Calculated properties

| crystal | space group | system | theory | remark | result |
|---|---|---|---|---|---|
| Ga5N4As | Imm2, orthorhombic | - | r2SCAN | - | mean atomic volume 13 Å3/atom |
| AuAsSe | Cm | on the lattice of AuAsTe | r²SCAN+D3(BJ) | - | average nearest-neighbor distance 2.439 Å; mean Se-site bond distance (CN = 7) 3.066 Å |
| Cu7AgO4 | C2/m, monoclinic | - | HSEsol | doubtful: the cell and its end members may not have kept one structure | mixing enthalpy with respect to Cmcm Cu2O and Cmcm Ag2O 2.558 meV per atom |
| Pt3SSe3Te2 | P3m1, trigonal | - | rVV10 | without LO-TO splitting | top zone-centre optical mode 273 cm⁻¹ |
| GaAl3As3Sb | Cm, monoclinic | (100) in-plane biaxial strain of -1% | r2SCAN | - | wavenumber of the lowest-lying optical phonon at the Brillouin zone centre (negative if imaginary) 60.34 cm⁻¹ |
| SrZrF6 | P312 | - | PET-MAD-S 1.6 (machine-learned potential) | - | elastic constant C44 33.70 GPa; Hill-averaged Poisson ratio 0.260; longitudinal sound velocity v_l (polycrystalline) 3.517 km/s; polycrystalline transverse sound velocity 2.003 km/s; Debye temperature from elastic wave velocities 252.7 K |
| Ba2HfTaO6 | Fm-3m | - | HSE06 | - | DOS near E_F (about ±0.2 eV) 0.178 states/eV per atom |
| YPdP | F-43m | - | PBEsol | without LO-TO splitting | top zone-centre optical mode 226 cm⁻¹ |
| NbNi2Si2 | I4/mmm | - | PET-OMat-S (machine-learned potential) | - | modulus of rigidity (Hill average) 76.68 GPa; E_VRH 202.7 GPa; elastic constant C11 254.7 GPa; elastic constant C12 150.5 GPa; elastic constant C13 154.3 GPa; elastic constant C33 282.7 GPa |
| Ba2HgTe2F2 | P-4m2, tetragonal | - | LAK | doubtful: it includes the strain energy of another functional's geometry | formation energy -2.4 eV per atom |
| LaRuIn5 | P4/mmm | - | MS1 | - | mean atomic volume 24 Å3/atom |
| AgSbTe | C2/m, monoclinic | - | r2SCAN | - | formation energy 0.0 eV per atom |
| ZnV2O6 | Amm2, orthorhombic | (001) plane strained biaxially by +2%, remaining dimensions unchanged | PBEsol | - | mean electronic dielectric constant ε_∞ 4.048; mean long-wavelength refractive index 2.012 |
| GaAl4AsSb4 | R3m, rhombohedral | (0001) in-plane biaxial strain of -3% | TM | doubtful: the cell isn't fully relaxed | mean atomic volume 27 Å3/atom |
| TaPd | P4/nmm | - | r2SCAN | - | formation energy -0.4 eV per atom |
| KNaCdSiS2Se2 | P1 | - | PBEsol | - | calculated energy band gap 1.4 eV |